Simulation summary

With DFT-r2SCAN, we obtain for CoFe3 (space group R-3m, #166) a Fermi-level DOS projected onto Fe 3d orbitals (per eV per Fe atom) of 0.27 and a Fermi-level DOS projected onto Co 3d orbitals (per eV per Co atom) of 0.19.
Calculations on Au2Ag2ZrMg2Sc (space group P-4m2, #115) with DFT-r2SCAN yield a Fermi-level DOS projected onto Sc 3d orbitals (per eV per Sc atom) of 1.22, a Fermi-level DOS projected onto Zr 4d orbitals (per eV per Zr atom) of 1.76, a Fermi-level DOS projected onto Ag 4d orbitals (per eV per Ag atom) of 0.086 and a Fermi-level DOS projected onto Au 5d orbitals (per eV per Au atom) of 0.10.
With DFT-r2SCAN, we obtain for AlAuMgSc (space group F-43m, #216) a Fermi-level DOS projected onto Sc 3d orbitals (per eV per Sc atom) of 0.51, a Fermi-level DOS projected onto Au 5d orbitals (per eV per Au atom) of 0.093 and a Fermi-level DOS projected onto Al 3p orbitals (per eV per Al atom) of 0.36.
With DFT-r2SCAN, we obtain for GaIrCoZr (space group F-43m, #216) a Fermi-level DOS projected onto Zr 4d orbitals (per eV per Zr atom) of 0.30, a Fermi-level DOS projected onto Co 3d orbitals (per eV per Co atom) of 0.26, a Fermi-level DOS projected onto Ir 5d orbitals (per eV per Ir atom) of 0.25, a Fermi-level DOS projected onto Ga 4s orbitals (per eV per Ga atom) of 0.022 and a Fermi-level DOS projected onto Ga 4p orbitals (per eV per Ga atom) of 0.22.
Calculations on MnTi6Sb2 (space group P-62m, #189) with DFT-r2SCAN yield a Fermi-level DOS projected onto Ti 3d orbitals (per eV per Ti atom) of 0.87, a Fermi-level DOS projected onto Mn 3d orbitals (per eV per Mn atom) of 0.58, a Fermi-level DOS projected onto Sb 5s orbitals (per eV per Sb atom) of 0.003 and a Fermi-level DOS projected onto Sb 5p orbitals (per eV per Sb atom) of 0.050.
With DFT-r2SCAN, we obtain for Cu4U3Ge4 (space group Immm, #71) a Fermi-level DOS projected onto U 6d orbitals (per eV per U atom) of 0.20, a Fermi-level DOS projected onto U 5f orbitals (per eV per U atom) of 1.18, a Fermi-level DOS projected onto Cu 3d orbitals (per eV per Cu atom) of 0.056, a Fermi-level DOS projected onto Ge 4s orbitals (per eV per Ge atom) of 0.006 and a Fermi-level DOS projected onto Ge 4p orbitals (per eV per Ge atom) of 0.11.
With DFT-r2SCAN, we obtain for InAu2Sb (space group P-6m2, #187) a Fermi-level DOS projected onto Au 5d orbitals (per eV per Au atom) of 0.096, a Fermi-level DOS projected onto In 5s orbitals (per eV per In atom) of 0.19, a Fermi-level DOS projected onto In 5p orbitals (per eV per In atom) of 0.22, a Fermi-level DOS projected onto Sb 5s orbitals (per eV per Sb atom) of 0.039 and a Fermi-level DOS projected onto Sb 5p orbitals (per eV per Sb atom) of 0.51.
Calculations on In5Rh2Y (space group Immm, #71) with DFT-r2SCAN yield a Fermi-level DOS projected onto Y 4d orbitals (per eV per Y atom) of 0.40, a Fermi-level DOS projected onto Rh 4d orbitals (per eV per Rh atom) of 0.43, a Fermi-level DOS projected onto In 5s orbitals (per eV per In atom) of 0.036 and a Fermi-level DOS projected onto In 5p orbitals (per eV per In atom) of 0.27.